Calculated properties

Formula & System & Theory & Remark & Result \\
\hline
perovskite-phase PbTiO3 & (110) film at -2% biaxial strain, space group Pm & PBEsol & not checked against measurements & lowest zone-center optical phonon (20-atom cell, no LO-TO splitting) 56 cm-1; highest zone-center optical phonon (20-atom cell, no LO-TO splitting) 809 cm-1 \\
CCHCHC(ads) → 2 CHC(ads) on RuAl(110) with Al/Ru termination & - & RPBE//rev-vdW-DF2 & not checked against measurements & reaction energy (each species adsorbed separately) 0.55 eV \\
gaseous GeH(OH) & name: hydrido(hydroxo)germanium & G0W0@ωB97X-D3(BJ)//ωB97X-D3(BJ) & - & binding energy of occupied level 1 (counted from the highest, with levels of like energy grouped) 9.4 eV; binding energy of occupied level 2 (counted from the highest, with levels of like energy grouped) 12.3 eV; binding energy of occupied level 3 (counted from the highest, with levels of like energy grouped) 12.9 eV; binding energy of occupied level 4 (counted from the highest, with levels of like energy grouped) 15.0 eV; binding energy of occupied level 5 (counted from the highest, with levels of like energy grouped) 18.3 eV \\
product complex for the gas-phase ligand-exchange reaction GeH2Cl2 + AlH3 → GeH3Cl + AlH2Cl & singlet & ωB97X-D3(BJ) & - & entropy at 298 K and 1 bar relative to the separated reactants -128.5 J/(mol K); Cl-Al distance (additional bond between the two reactants) 2.45 Å; Cl-Al Mayer bond order (additional bond between the two reactants) 0.42; total Hirshfeld charge on the first reactant's atoms 0.03 e \\
lead atom replacing selenium in a free-standing 2H-MoSe2 monolayer & - & r²SCAN+rVV10+SOC & such values missed their lab check & transition level above valence band (+1/0) 0.04 eV; transition level below conduction band (+1/0) 1.43 eV; transition level relative to the vacuum level (+1/0) -5.44 eV; transition level above valence band (0/-1) 1.07 eV; transition level below conduction band (0/-1) 0.39 eV; transition level relative to the vacuum level (0/-1) -4.41 eV \\
bare (10-10)-oriented GaN surface & ordered monolayer of the carboxylic acid C7H6O2 (R-COOH → RCOO* + H*, R = phenyl, H* on a surface anion), 3.04 molecules per nm², 1 per cell & BEEF-vdW on rev-vdW-DF2 geometries & this kind of calculation missed its lab check; such changes were mostly too negative & change in work function on coating (the step in the vacuum level, with no band bending) -1.34 eV \\
a single Ir adatom at a B step (with a triangular microfacet), with Co in every second site of its edge, of Ir(111) & - & transition-state theory on RPBE with PBEsol's prefactor & the same calculation in r2SCAN+rVV10 missed its lab check on barriers; the adatom is metastable, as it's lower once it enters or rearranges the surface; the added element's arrangement is assumed & rate per path of hopping on the terrace (25 °C) 2.1e+06 s⁻¹; rate per path of hopping on the terrace (100 °C) 3.5e+07 s⁻¹; rate per path of hopping on the terrace (250 °C) 8.8e+08 s⁻¹; rate per path of hopping on the terrace (400 °C) 5.2e+09 s⁻¹ \\
MoO2Br2 on the N(CH3)2-modified Mo3Si(110) slab (silicon termination, initial N(CH3)2 surface density 3.7 per nm²) & 1.35 nm² cell & RPBE//rev-vdW-DF2 & the same calculation in rev-vdW-DF2 missed its lab check on clean surfaces; the layer rearranges into a higher form than its reference, and a lower one may exist; the search may have missed a lower arrangement of the layer & adsorption energy (negative if bound) 0.59 eV \\
clean Nb(110) & ordered monolayer of the thiol C6H6S (R-SH → RS* + ½ H2, R = phenyl) & optB88-vdW on rev-vdW-DF2 geometries & not checked against measurements; a small difference, which magnifies errors & reaction energy per added molecule (on going from 4.34 to 5.21 per nm², negative if favourable) -1.9 eV \\
amorphous InGaZnO_x (In/Ga/Zn molar ratio 2/1/2) & metal with a share of the trapped electrons at an O vacancy (charge 0) & LAK ΔSCF on r²SCAN geometries & not checked against measurements; a learned potential made the glass; some sites may ionize in a larger cell & core-level In 3d binding-energy shift (relative to its element's mean in the defect-free film, mean over 20 sites where that is In) -0.35 eV; core-level In 3d binding-energy shift (relative to its element's mean in the defect-free film, lowest of 20 sites where that is In) -0.95 eV; core-level In 3d binding-energy shift (relative to its element's mean in the defect-free film, highest of 20 sites where that is In) -0.01 eV; scatter (1σ) of the core-level In 3d binding-energy shift (over 20 sites where that is In) 0.28 eV; core-level In 3d binding-energy shift (relative to its element's mean in the defect-free film, mean over the 3 sites where it's bonded to 3 O) -0.42 eV; core-level In 3d binding-energy shift (relative to its element's mean in the defect-free film, mean over the 12 sites where it's bonded to 4 O) -0.33 eV \\
α-cristobalite SiO2(101) with a single-silanol surface concentration of 4.9 × 10¹⁴ cm⁻² & reaction In-O-H* + Sn(NMe2)4 → In-O-Sn(NMe2)3* + HNMe2 (next cycle's ligand exchange; following O-H* + InMe3 → O-InMe2* + CH4 and then O-InMe2* + H2O → O-InMe(OH)* + CH4 and then O-InMe(OH)* + H2O → O-In(OH)2* + CH4; the grafted In is bonded to one O and one OH of the surface), 1.63 nm² cell & r²SCAN+rVV10 & the starting surface has a lower form & zero-point correction to the activation barrier (from the adsorbed state) -0.11 eV; zero-point correction to the transition-state energy (relative to the separated reactants) -0.05 eV; zero-point correction to the adsorption energy before reaction 0.06 eV; zero-point correction to the reaction energy (from the separated reactants to the separated products) 0.02 eV \\
4H-carborundum & C-site P next to Si-site Sc, 4H polytype, charge +1, spin 1/2, on the quasi-cubic site of C and the quasi-cubic site of Si, about Cs symmetry, nucleus: Si with 4 C at 1.87 to 1.89 Å, 4.48 Å from the atom with the most spin, mean of 2 alike & HSE06 & - & net spin on the atom (in its Voronoi cell) 0.011 electrons; net s spin on the atom (in its PAW sphere) 0.001 electrons; net p spin on the atom (in its PAW sphere) 0.006 electrons; net d spin on the atom (in its PAW sphere) 0.002 electrons \\
amorphous InZnO_x (In/Zn = 2/1) & O atom (bonded to 3 In and 1 Zn; 3.43 Å from the defect) at an O vacancy holding two H (charge 0; as two H on metals; the missing O was bonded to 4 In; nearest metals In at 2.1 Å, In at 2.3 Å, In at 2.4 Å, In at 2.8 Å and Zn at 3.7 Å) & LAK on r²SCAN geometries & such values missed their lab check; a learned potential made the glass & quadrupole coupling C_Q of ¹⁷O 2.78 MHz \\
polar orthorhombic (Pca21) Hf0.5Zr0.5O2 with Se on 1.56% of the anion sites & stress-free, one quasi-random Hf16Zr16O63Se cell, uniform polarization reversal with oxygen crossing the cation planes, through Pbcm & LDA & not checked against measurements & switching barrier 127.9 meV per formula unit; energy of the reversed state relative to the start, with the dopants left in place 0.5 meV per formula unit; spontaneous polarization (half the charge switched along c) 65.2 μC/cm² \\
(2×1) Si(001) with H termination everywhere else & band of the antisymmetric deformation of GeH3 bonded to Ge (2 modes per cell) at the reacting site after the step Ge2H6(g) → Ge2H5* + H* (at the two atoms of one dimer (bare Si and bare Si)), 2.4 nm² cell & rev-vdW-DF2 & not checked against measurements; the product may have lower forms & infrared intensity (per cell, field normal to the surface) 19 km/mol \\
N on O's site with added H near the interface of amorphous SiO2 on amorphous InGaZnO4 & 6.3 Å into the amorphous InGaZnO4 from interface 2 & HSE06 & one site in one model; a metastable level; the glass itself may hold the carrier; the passivant doesn't stay bonded at the defect; includes a wider rearrangement of the stack; an unsure charge correction; this method missed its lab check & transition level above valence band of amorphous InGaZnO4 (+6/+5) 2.09 eV; transition level above valence band of amorphous InGaZnO4 (+5/+4) 1.95 eV; transition level above valence band of amorphous InGaZnO4 (+4/+3) 1.95 eV; transition level above valence band of amorphous InGaZnO4 (+3/+2) 1.86 eV \\